First-principles data

Q: What does r2SCAN+rVV10 give for SiMe3Cl adsorbed on bare Ni(111) (coverage 1.20 per nm², intact) (remark: this method missed its lab check)?
A: The adsorption energy, negative when adsorption is favourable is -0.70 eV.

Q: What does HSE06-D3(BJ)//r2SCAN+rVV10 with a ωB97M-V cluster correction give for the reaction O-H* + SiH3(NSi2H6) → O-SiH2(NSi2H6)* + H2 (first ligand exchange) on hydroxylated α-cristobalite SiO₂(101) (single silanols, 4.9 OH/nm²) (cell area 1.63 nm²) (remark: r2SCAN+rVV10 missed its lab check on barriers)?
A: The reaction barrier with respect to the adsorbed initial state is 1.55 eV, the energy of the transition state with respect to the infinitely separated reactants is 0.91 eV and the reverse barrier from the adsorbed products is 2.34 eV.

Q: What does r2SCAN + spin-orbit coupling give for orthorhombic CuSe₂ [Pnnm] (geometry optimized at the r²SCAN level, axis convention c < a < b)?
A: The areal ballistic conductance for transport normal to the (001) plane is 0.518 ×10¹⁵ S/m², the areal ballistic conductance for transport normal to the (100) plane is 0.596 ×10¹⁵ S/m², the areal ballistic conductance for transport normal to the (010) plane is 0.447 ×10¹⁵ S/m², the areal ballistic conductance for transport normal to the (110) plane is 0.576 ×10¹⁵ S/m², the areal ballistic conductance for transport normal to the (101) plane is 0.548 ×10¹⁵ S/m² and the areal ballistic conductance for transport normal to the (011) plane is 0.524 ×10¹⁵ S/m².

Task: estimate the r2SCAN+rVV10 result for Zn and Si co-doped wurtzite AlN (8.33% and 8.33% of cation sites, respectively) (cell and ions relaxed to zero stress, single Al₄₀Zn₄Si₄N₄₈ SQS cell).
Answer: mean Born effective charge of nitrogen at right angles to the c axis -2.53 e and Z*_33(N), mean, with axis 3 along c -2.69 e

Task: estimate the ωB97X-D3(BJ) result for the transition state of the gas-phase reaction CH3C(O)OH + Si(NH2)4 → NH3 + Si(NH2)3(OC(O)(CH3)) (singlet path; second reactant: a molecular model of an amino group; surface modeled: silicon nitride).
Answer: interatomic distance R(H-O) of the cleaving bond 1.40 Å, Mayer bond order of the scissile hydrogen–oxygen bond 0.37, interatomic distance R(Si-N) of the cleaving bond 1.85 Å, Mayer bond order of the scissile silicon–nitrogen bond 0.82, r_H–N (forming bond) 1.14 Å and MBO of the forming H–N bond 0.71

Q: What does ωB97X-D3(BJ) give for gaseous GaMe2(NC4H8)⁻ (doublet, anion of: dimethyl(pyrrolidino)gallium) (remark: the ion is at best metastable)?
A: The zero-point energy is 5.135 eV.

Task: estimate the LDA result for ZrO₂ in the tetragonal P42/nmc phase with 6.25% titanium substitution on the cation sublattice (epitaxially strained to the (001) plane of the polar phase at -3% biaxial strain, in its own lowest-energy orientation, single Zr₃₀Ti₂O₆₄ SQS) (remark: the same calculation in r2SCAN+rVV10 missed its lab check).
Answer: relative energy with respect to the ferroelectric Pca2_1 film -24.9 meV per formula unit

Task: estimate the transition-state theory on optB88-vdW//r2SCAN+rVV10 (no better than guessing on published processes) result for the initial uptake of bis(ethylbenzene)molybdenum with no inhibitor on bare Mo(110) against SiOCH (modelled by methylated amorphous SiO₂ with 2.8 Si-CH₃ and 1.4 OH per nm²) (P_prec = 10 Pa) (remark: r2SCAN+rVV10 missed its lab check on sticking probabilities; first steps on ideal surfaces, not a film's selectivity; one patch of a glass that a learned potential made; the limits are for a further step that takes 1 s or no time; the slab may have a lower form; this approach missed its lab check on selectivity; uptake on Mo(110) may be too high; uptake on SiOCH may be too low).
Answer: lower estimate of log10 of the relative uptake rate, Mo(110) vs. SiOCH, at T = 250 °C 8.7, lower estimate of log10 of the relative uptake rate, Mo(110) vs. SiOCH, at T = 350 °C 8.1, upper bound of log_10(r_Mo(110)/r_SiOCH), r = uptake rate, at 250 °C 12.1 and upper bound of log_10(r_Mo(110)/r_SiOCH), r = uptake rate, at 350 °C 13.2

Task: estimate the transition-state theory on r2SCAN+rVV10 result for the reaction [C6H6N]* + Ru(PhEt)(Et-chd) → [C6H6N]Ru(PhEt)* + Et-chd (Ru(PhEt)(Et-chd) = (1-ethyl-1,4-cyclohexadiene)(ethylbenzene)ruthenium) at a full inhibitor layer of aniline (bound by aniline → C6H6N* + ½ H2; 4.5 per nm²), less one molecule per cell, on pristine TiN(100) (A = 1.78 nm², P = 10 Pa) (remark: not checked against measurements; from a constrained structure, not a true saddle; its electronic state is in doubt; with estimated vibrations).
Answer: log10 of the net rate per site in s⁻¹ at 150 °C, ignoring competing reactions -19.5, log10 of the net rate per site in s⁻¹ at 250 °C, ignoring competing reactions -16.0 and log10 of the net rate per site in s⁻¹ at 350 °C, ignoring competing reactions -13.6

Task: estimate the LDA on rescaled PBEsol geometries result for the step along [1-12] on the (110) surface of Cu [Fm-3m] (unreconstructed, one layer high, from the vicinal (11 9 -1) surface with terraces 10.3 Å wide) (remark: the same calculation in r2SCAN+rVV10 missed its lab check).
Answer: ledge formation energy per edge repeat unit 183 meV and step formation energy β per unit length 42.4 meV/Å

Task: estimate the rev-vdW-DF2//r2SCAN+rVV10 result for the reaction La* + F* + CH3OH(g) → La(OCH3)* + HF(g) at a top La atom (originally bonded to 9 F) on (0001) facet of LaF₃ (1.33 nm² supercell) (remark: not checked against measurements).
Answer: reaction energy of the ligand's uptake 0.50 eV

Q: What does LAK give for orthorhombic OsLuB₂ [Pnma] (r2SCAN-relaxed structure, b < a < c)?
A: The areal ballistic conductance for transport normal to the (001) plane is 0.221 ×10¹⁵ S/m², the areal ballistic conductance for transport normal to the (100) plane is 0.241 ×10¹⁵ S/m², the areal ballistic conductance for transport normal to the (010) plane is 0.216 ×10¹⁵ S/m², the areal ballistic conductance for transport normal to the (110) plane is 0.232 ×10¹⁵ S/m², the areal ballistic conductance for transport normal to the (101) plane is 0.220 ×10¹⁵ S/m² and the areal ballistic conductance for transport normal to the (011) plane is 0.218 ×10¹⁵ S/m².

Task: estimate the DD-RSH-CAM result for an Ag-on-Si substitution in tetragonal GeSi₃ [P4̄m2] (ordered alloy, Wyckoff 2g, site coordination 2 Si + 2 Ge, d_avg = 2.38 Å) (remark: less sure for a partly filled d or f shell; this method missed its lab check).
Answer: ε(+/0) − E_v 0.25 eV, E_c − ε(+/0) 0.65 eV, ε(0/−) − E_v 0.58 eV and E_c − ε(0/−) 0.32 eV

Q: What does HSE06 give for a Si atom (bonded to 4 N at 1.68 to 1.73 Å; 4.8 Å into the amorphous Si3N4 from the interface) in a stack of bilayer of a-Al₂O₃ on top of a-Si₃N₄ (remark: one small model of the interface)?
A: The ground-state intrinsic atomic orbital (IAO) charge on the silicon atom is 1.50 e.

Q: What does transition-state theory on r2SCAN+rVV10 give for tricarbonyl(trimethylenemethane)ruthenium adsorbed on a full inhibitor layer of methanesulfonic acid (bound by MeSO3H + NH2* → CH3SO3* + NH3; 3.4 per nm²) on amorphous Si₃N₄ film surface with NH₂ and NH site densities of 4.3 and 4.3 nm⁻², respectively (surface cell area 1.16 nm²) (remark: not checked against measurements; one patch of a glass that a learned potential made; the slab has a lower form; with estimated vibrations)?
A: The Arrhenius parameter E_a of molecular desorption at 250 °C is 0.56 eV, the base-10 logarithm of the Arrhenius A factor for non-dissociative desorption in s⁻¹ at 250 °C is 17.6, the log10 of the first-order rate constant for molecular desorption in s⁻¹ at 150 °C is 10.8, the log10 of the first-order rate constant for molecular desorption in s⁻¹ at 250 °C is 12.1 and the log10 of the first-order rate constant for molecular desorption in s⁻¹ at 350 °C is 13.0.

Q: What does r2SCAN+rVV10 give for a top In atom (originally bonded to 3 O and 3 F) carrying 1 H (the surface has 1 F fewer) on fluorinated (111) surface of cubic bixbyite In₂O₃, 3.4 F atoms/nm² (1.78 nm² supercell) (remark: a state may be metastable)?
A: The Bader net atomic charge (NAC) of In is 1.89 e, the Δz of the In atom (positive outward) is 0.09 Å, the d_min(In–surface) is 2.13 Å and the number of bonds still linking the In atom to the surface is 5.

Q: What does ωB97M-V//PBE0-D3(BJ) give for the gas-phase reaction Hf(OMe)4 + HF → HfF(OMe)3 + MeOH (remark: not checked against measurements; the reactants first form a complex; the barrier from the reactants' complex may be much higher)?
A: The Δ‡H (one step, 298 K, from separated reactants) is -42.8 kJ/mol, the one-step free-energy barrier at T = 298 K and p = 1 bar, measured from the isolated reactants is -4 kJ/mol, the one-step free-energy barrier at T = 500 K and p = 1 bar, measured from the isolated reactants is 23 kJ/mol and the one-step free-energy barrier at T = 700 K and p = 1 bar, measured from the isolated reactants is 50 kJ/mol.

Q: What does rev-vdW-DF2 give for multilayer WS₂ (layers: 5, stacking: AbA BaB AcA BaB AbA) (anion positions in capital letters, lowest atomic plane first) (remark: not checked against measurements)?
A: The interlayer distance between the facing atomic planes of layers 1 and 2 from the bottom is 3.056 Å, the interlayer distance between the facing atomic planes of layers 2 and 3 from the bottom is 3.050 Å, the interlayer distance between the facing atomic planes of layers 3 and 4 from the bottom is 3.050 Å and the interlayer distance between the facing atomic planes of layers 4 and 5 from the bottom is 3.056 Å.

Task: estimate the RPBE on rescaled r2SCAN geometries result for a free-standing [100] NW (diameter 1.64 nm) of cubic CoSi₂ [Fm3̄m] (Co₃₀Si₆₀ per period, 90 atoms in total) (remark: not checked against measurements; partly reconstructed from the ideal cut).
Answer: energy per atom relative to the bulk crystal at 0 K 0.333 eV/atom and effective surface energy γ_eff at 0 K (excess energy per nominal area) 1.71 J/m²

Task: estimate the LDA result for Zn and Ti co-doped wurtzite AlN (8.33% and 8.33% of cation sites, respectively) ((0001) film, in-plane biaxial strain -3%, a single quasi-random Al₄₀Zn₄Ti₄N₄₈ configuration) (remark: not checked against measurements).
Answer: v_L along c at constant D 10.55 km s⁻¹

Task: estimate the r2SCAN + defect scattering theory result for a Ge-on-Si substitution in orthorhombic TiSi [Pnma] (remark: not checked against measurements; only the initial slope, as a whole at.% may add far less).
Answer: average residual resistivity per at.% over crystal directions, dilute limit 0.935 μΩ cm per at.%, residual resistivity increase per at.% of defects along [100], dilute limit 0.957 μΩ cm per at.%, Δρ_0,b/c in the dilute limit 0.958 μΩ cm per at.% and out-of-plane (c-axis) residual resistivity per at.%, dilute limit 0.888 μΩ cm per at.%

Q: What does transition-state theory on r2SCAN+rVV10 give for the reaction triazole → C2H2N3* + H* (by C-H scission; triazole = 1,2,4-triazole) on clean W(110) (A = 1.13 nm², P = 10 Pa) (remark: this method missed its lab check on sticking probabilities; a higher saddle may lie on the way; an upper limit; no saddle was found)?
A: The log10 of the net rate per site in s⁻¹ at 150 °C, ignoring competing reactions is 4.5, the log10 of the net rate per site in s⁻¹ at 250 °C, ignoring competing reactions is 4.4, the log10 of the net rate per site in s⁻¹ at 350 °C, ignoring competing reactions is 4.4 and the log10 of the net rate per site in s⁻¹ at 450 °C, ignoring competing reactions is 4.4.

Task: estimate the harmonic transition-state theory on r2SCAN+rVV10//rev-vdW-DF2 result for the reaction AlH3(N(CH3)3)* → AlH2(N(CH3)3)* + H* on Al-terminated θ-CuAl2(001) precovered with 2.2 dmap per nm² (1.83 nm² cell, dmap: 1-dimethylamino-2-propoxide) (remark: the same calculation in rev-vdW-DF2 missed its lab check on clean surfaces' barriers; the surface itself rearranges; the saddle has no imaginary mode on a rigid slab; may be too fast, as any rise to the separated fragments isn't counted).
Answer: base-10 logarithm of the forward reaction rate constant in s⁻¹ at 200 °C 6.3, base-10 logarithm of the forward reaction rate constant in s⁻¹ at 300 °C 7.5 and base-10 logarithm of the forward reaction rate constant in s⁻¹ at 400 °C 8.3

Task: estimate the PBE0-D3(BJ)//ωB97X-D3(BJ) result for the reaction CoF(NH₂)(g) + e⁻ → Co(NH₂)⁺(g) + F(g) + 2e⁻ (remark: not checked against measurements).
Answer: thermochemical threshold E_th(0 K) 12.54 eV